Calculated properties

a collision-limit estimate on CCSD(T)//PBE0-D3(BJ) gives the gas-phase reaction GeCl3I → GeCl2I + Cl (remark: not checked against measurements) a log10 of an upper bound on the high-pressure rate constant in s⁻¹ (200 °C) of -21.9, a log10 of an upper bound on the high-pressure rate constant in s⁻¹ (300 °C) of -15.0 and a log10 of an upper bound on the high-pressure rate constant in s⁻¹ (400 °C) of -10.2. a collision-limit estimate on CCSD(T)//PBE0-D3(BJ) gives the gas-phase reaction PCl2(OH) → PCl2 + OH (remark: not checked against measurements) a log10 of an upper bound on the high-pressure rate constant in s⁻¹ (200 °C) of -26.3, a log10 of an upper bound on the high-pressure rate constant in s⁻¹ (300 °C) of -18.5 and a log10 of an upper bound on the high-pressure rate constant in s⁻¹ (400 °C) of -13.1. a collision-limit estimate on CCSD(T)//PBE0-D3(BJ) predicts that the gas-phase reaction [GaMe2Br]2 → 2 GaMe2Br (remark: not checked against measurements) has a log10 of an upper bound on the high-pressure rate constant in s⁻¹ (200 °C) of 7.7, a log10 of an upper bound on the high-pressure rate constant in s⁻¹ (300 °C) of 9.6 and a log10 of an upper bound on the high-pressure rate constant in s⁻¹ (400 °C) of 11.0. a collision-limit estimate on PBE0-D3(BJ) gives the gas-phase reaction GeH2Br2 → GeHBr2 + H (remark: not checked against measurements) a log10 of an upper bound on the high-pressure rate constant in s⁻¹ (200 °C) of -17.6, a log10 of an upper bound on the high-pressure rate constant in s⁻¹ (300 °C) of -11.5 and a log10 of an upper bound on the high-pressure rate constant in s⁻¹ (400 °C) of -7.3. a collision-limit estimate on PBE0-D3(BJ) gives the gas-phase reaction NbF4(OEt) → NbF4 + OEt (remark: not checked against measurements) a log10 of an upper bound on the high-pressure rate constant in s⁻¹ (200 °C) of -21.2, a log10 of an upper bound on the high-pressure rate constant in s⁻¹ (300 °C) of -14.0 and a log10 of an upper bound on the high-pressure rate constant in s⁻¹ (400 °C) of -9.0. a collision-limit estimate on ωB97M(2)//PBE0-D3(BJ) predicts that the gas-phase reaction GeHEt3 → GeEt3 + H (remark: not checked against measurements) has a log10 of an upper bound on the high-pressure rate constant in s⁻¹ (200 °C) of -22.8, a log10 of an upper bound on the high-pressure rate constant in s⁻¹ (300 °C) of -15.9 and a log10 of an upper bound on the high-pressure rate constant in s⁻¹ (400 °C) of -11.0. a collision-limit estimate on ωB97M-V//PBE0-D3(BJ) predicts that the gas-phase reaction SiF3(OSiH3) → SiF2(OSiH3) + F (remark: not checked against measurements) has a log10 of an upper bound on the high-pressure rate constant in s⁻¹ (200 °C) of -58.0, a log10 of an upper bound on the high-pressure rate constant in s⁻¹ (300 °C) of -44.8 and a log10 of an upper bound on the high-pressure rate constant in s⁻¹ (400 °C) of -35.6. a collision-limit estimate on r2SCAN-D4//PBE0-D3(BJ) predicts that the gas-phase reaction Si(OMe)3(Me-amd) → Si(OMe)2(Me-amd) + OMe (Me-amd: N,N'-dimethylacetamidinato) (remark: not checked against measurements) has a log10 of an upper bound on the high-pressure rate constant in s⁻¹ (200 °C) of -28.0, a log10 of an upper bound on the high-pressure rate constant in s⁻¹ (300 °C) of -19.7 and a log10 of an upper bound on the high-pressure rate constant in s⁻¹ (400 °C) of -13.8. a collision-limit estimate on ωB97M-V//PBE0-D3(BJ) gives the gas-phase reaction GaF3(py) → GaF3 + pyridine (py: pyridine) (remark: not checked against measurements) a log10 of an upper bound on the high-pressure rate constant in s⁻¹ (200 °C) of -0.6, a log10 of an upper bound on the high-pressure rate constant in s⁻¹ (300 °C) of 2.6 and a log10 of an upper bound on the high-pressure rate constant in s⁻¹ (400 °C) of 4.9. a collision-limit estimate on ωB97M-V//PBE0-D3(BJ) predicts that the gas-phase reaction Si(iBu)(OMe)3 → Si(OMe)3 + iBu (remark: not checked against measurements) has a log10 of an upper bound on the high-pressure rate constant in s⁻¹ (200 °C) of -23.7, a log10 of an upper bound on the high-pressure rate constant in s⁻¹ (300 °C) of -16.0 and a log10 of an upper bound on the high-pressure rate constant in s⁻¹ (400 °C) of -10.5. a collision-limit estimate on ωB97M(2)//PBE0-D3(BJ) predicts that the gas-phase reaction AlMe2(OMe) → AlMe(OMe) + Me (remark: not checked against measurements) has a log10 of an upper bound on the high-pressure rate constant in s⁻¹ (200 °C) of -20.8, a log10 of an upper bound on the high-pressure rate constant in s⁻¹ (300 °C) of -14.0 and a log10 of an upper bound on the high-pressure rate constant in s⁻¹ (400 °C) of -9.3. a collision-limit estimate on PBE0-D3(BJ) predicts that the gas-phase reaction GaHCl2 → GaHCl + Cl (remark: not checked against measurements) has a log10 of an upper bound on the high-pressure rate constant in s⁻¹ (200 °C) of -29.0, a log10 of an upper bound on the high-pressure rate constant in s⁻¹ (300 °C) of -21.0 and a log10 of an upper bound on the high-pressure rate constant in s⁻¹ (400 °C) of -15.4. a collision-limit estimate on r2SCAN-D4//PBE0-D3(BJ) gives the gas-phase reaction Ru(iPr-amd)3 → Ru(iPr-amd)2 + iPr-amd (iPr-amd: N,N'-diisopropylacetamidinato) (remark: not checked against measurements) a log10 of an upper bound on the high-pressure rate constant in s⁻¹ (200 °C) of -10.1, a log10 of an upper bound on the high-pressure rate constant in s⁻¹ (300 °C) of -4.3 and a log10 of an upper bound on the high-pressure rate constant in s⁻¹ (400 °C) of -0.3. a collision-limit estimate on ωB97M(2)//PBE0-D3(BJ) gives the gas-phase reaction Ir(allyl)(chd) → Ir(allyl) + chd (chd: 1,3-cyclohexadiene) (remark: not checked against measurements) a log10 of an upper bound on the high-pressure rate constant in s⁻¹ (200 °C) of -18.4, a log10 of an upper bound on the high-pressure rate constant in s⁻¹ (300 °C) of -11.8 and a log10 of an upper bound on the high-pressure rate constant in s⁻¹ (400 °C) of -7.1. a collision-limit estimate on PBE0-D3(BJ) predicts that the gas-phase reaction Zr(NMe2)3(OH) → Zr(NMe2)3 + OH (remark: not checked against measurements) has a log10 of an upper bound on the high-pressure rate constant in s⁻¹ (200 °C) of -40.1, a log10 of an upper bound on the high-pressure rate constant in s⁻¹ (300 °C) of -30.3 and a log10 of an upper bound on the high-pressure rate constant in s⁻¹ (400 °C) of -23.3. a collision-limit estimate on ωB97M-V//PBE0-D3(BJ) predicts that the gas-phase reaction InMe2(CH2Ph) → InMe2 + CH2Ph (remark: not checked against measurements) has a log10 of an upper bound on the high-pressure rate constant in s⁻¹ (200 °C) of -5.0, a log10 of an upper bound on the high-pressure rate constant in s⁻¹ (300 °C) of -0.7 and a log10 of an upper bound on the high-pressure rate constant in s⁻¹ (400 °C) of 2.4. a collision-limit estimate on ωB97M(2)//PBE0-D3(BJ) predicts that the gas-phase reaction TaCpCl4 → TaCpCl3 + Cl (remark: not checked against measurements) has a log10 of an upper bound on the high-pressure rate constant in s⁻¹ (200 °C) of -17.6, a log10 of an upper bound on the high-pressure rate constant in s⁻¹ (300 °C) of -11.4 and a log10 of an upper bound on the high-pressure rate constant in s⁻¹ (400 °C) of -7.0. a collision-limit estimate on CCSD(T)//PBE0-D3(BJ) gives the gas-phase reaction ZrCp2Cl2 → ZrCp2Cl + Cl (remark: not checked against measurements) a log10 of an upper bound on the high-pressure rate constant in s⁻¹ (200 °C) of -29.2, a log10 of an upper bound on the high-pressure rate constant in s⁻¹ (300 °C) of -21.1 and a log10 of an upper bound on the high-pressure rate constant in s⁻¹ (400 °C) of -15.5. a collision-limit estimate on PBE0-D3(BJ) gives the gas-phase reaction Cu(acac)(OH2) → Cu(acac) + H2O (acac: acetylacetonato) (remark: not checked against measurements) a log10 of an upper bound on the high-pressure rate constant in s⁻¹ (200 °C) of 9.4, a log10 of an upper bound on the high-pressure rate constant in s⁻¹ (300 °C) of 10.6 and a log10 of an upper bound on the high-pressure rate constant in s⁻¹ (400 °C) of 11.4. a collision-limit estimate on PBE0-D3(BJ) gives the gas-phase reaction [AlEt3]2 → 2 AlEt3 (remark: not checked against measurements) a log10 of an upper bound on the high-pressure rate constant in s⁻¹ (200 °C) of 9.3, a log10 of an upper bound on the high-pressure rate constant in s⁻¹ (300 °C) of 11.1 and a log10 of an upper bound on the high-pressure rate constant in s⁻¹ (400 °C) of 12.4. a collision-limit estimate on CCSD(T)//PBE0-D3(BJ) gives the gas-phase reaction Sn(NH2)(NMe2)3 → Sn(NH2)(NMe2)2 + NMe2 (remark: not checked against measurements) a log10 of an upper bound on the high-pressure rate constant in s⁻¹ (200 °C) of -7.0, a log10 of an upper bound on the high-pressure rate constant in s⁻¹ (300 °C) of -2.2 and a log10 of an upper bound on the high-pressure rate constant in s⁻¹ (400 °C) of 1.1. a collision-limit estimate on PBE0-D3(BJ) gives the gas-phase reaction GeH3 → GeH2 + H (remark: not checked against measurements) a log10 of an upper bound on the high-pressure rate constant in s⁻¹ (200 °C) of -10.9, a log10 of an upper bound on the high-pressure rate constant in s⁻¹ (300 °C) of -6.2 and a log10 of an upper bound on the high-pressure rate constant in s⁻¹ (400 °C) of -2.9. a collision-limit estimate on ωB97M(2)//PBE0-D3(BJ) gives the gas-phase reaction Si(NMe2)3(hfac) → Si(NMe2)3 + hfac (hfac: hexafluoroacetylacetonato) (remark: not checked against measurements) a log10 of an upper bound on the high-pressure rate constant in s⁻¹ (200 °C) of -30.1, a log10 of an upper bound on the high-pressure rate constant in s⁻¹ (300 °C) of -21.0 and a log10 of an upper bound on the high-pressure rate constant in s⁻¹ (400 °C) of -14.6. a collision-limit estimate on PBE0-D3(BJ) gives the gas-phase reaction TiHCl3 → TiHCl2 + Cl (remark: not checked against measurements) a log10 of an upper bound on the high-pressure rate constant in s⁻¹ (200 °C) of -27.0, a log10 of an upper bound on the high-pressure rate constant in s⁻¹ (300 °C) of -19.3 and a log10 of an upper bound on the high-pressure rate constant in s⁻¹ (400 °C) of -13.8. a collision-limit estimate on CCSD(T)//PBE0-D3(BJ) gives the gas-phase reaction ZrCpBr3 → ZrCpBr2 + Br (remark: not checked against measurements) a log10 of an upper bound on the high-pressure rate constant in s⁻¹ (200 °C) of -25.2, a log10 of an upper bound on the high-pressure rate constant in s⁻¹ (300 °C) of -17.6 and a log10 of an upper bound on the high-pressure rate constant in s⁻¹ (400 °C) of -12.3. a collision-limit estimate on CCSD(T)//PBE0-D3(BJ) predicts that the gas-phase reaction AuCl(PMe3) → AuCl + PMe3 (remark: not checked against measurements) has a log10 of an upper bound on the high-pressure rate constant in s⁻¹ (200 °C) of -14.4, a log10 of an upper bound on the high-pressure rate constant in s⁻¹ (300 °C) of -8.8 and a log10 of an upper bound on the high-pressure rate constant in s⁻¹ (400 °C) of -4.8. a collision-limit estimate on PBE0-D3(BJ) predicts that the gas-phase reaction BMe2F → BMeF + Me (remark: not checked against measurements) has a log10 of an upper bound on the high-pressure rate constant in s⁻¹ (200 °C) of -29.0, a log10 of an upper bound on the high-pressure rate constant in s⁻¹ (300 °C) of -20.6 and a log10 of an upper bound on the high-pressure rate constant in s⁻¹ (400 °C) of -14.8. a collision-limit estimate on PBE0-D3(BJ) gives the gas-phase reaction Zr(NMe2) → Zr + NMe2 (remark: not checked against measurements; a ground state's spin is unsure; spin-orbit coupling is treated only roughly) a log10 of an upper bound on the high-pressure rate constant in s⁻¹ (200 °C) of -20.2, a log10 of an upper bound on the high-pressure rate constant in s⁻¹ (300 °C) of -13.7 and a log10 of an upper bound on the high-pressure rate constant in s⁻¹ (400 °C) of -9.2. a collision-limit estimate on CCSD(T)//PBE0-D3(BJ) gives the gas-phase reaction GeMe2(OH)2 → GeMe(OH)2 + Me (remark: not checked against measurements) a log10 of an upper bound on the high-pressure rate constant in s⁻¹ (200 °C) of -18.9, a log10 of an upper bound on the high-pressure rate constant in s⁻¹ (300 °C) of -12.3 and a log10 of an upper bound on the high-pressure rate constant in s⁻¹ (400 °C) of -7.7. a collision-limit estimate on r2SCAN-D4//PBE0-D3(BJ) gives the gas-phase reaction [TiH4]2 → 2 TiH4 (remark: not checked against measurements) a log10 of an upper bound on the high-pressure rate constant in s⁻¹ (200 °C) of -4.9, a log10 of an upper bound on the high-pressure rate constant in s⁻¹ (300 °C) of -1.2 and a log10 of an upper bound on the high-pressure rate constant in s⁻¹ (400 °C) of 1.4. a collision-limit estimate on r2SCAN-D4//PBE0-D3(BJ) predicts that the gas-phase reaction ZrEt3 → ZrEt2 + Et (remark: not checked against measurements; a ground state's spin is unsure) has a log10 of an upper bound on the high-pressure rate constant in s⁻¹ (200 °C) of -8.9, a log10 of an upper bound on the high-pressure rate constant in s⁻¹ (300 °C) of -4.1 and a log10 of an upper bound on the high-pressure rate constant in s⁻¹ (400 °C) of -0.8. a collision-limit estimate on ωB97M(2)//PBE0-D3(BJ) gives the gas-phase reaction Zn(iPrCp)2 → Zn(iPrCp) + iPrCp (remark: not checked against measurements) a log10 of an upper bound on the high-pressure rate constant in s⁻¹ (200 °C) of -6.7, a log10 of an upper bound on the high-pressure rate constant in s⁻¹ (300 °C) of -1.7 and a log10 of an upper bound on the high-pressure rate constant in s⁻¹ (400 °C) of 1.8.